diamond cubic silicon (space group Fd-3m, #227), V(Si)-Se(Si) pair, 0 charge state, spin-1, near-C_3v symmetry
functional: HSE06
remark: the ground state is unsure
integrated spin density summed over all Se sites: 0.02 electrons
integrated spin density summed over all Si sites: 1.98 electrons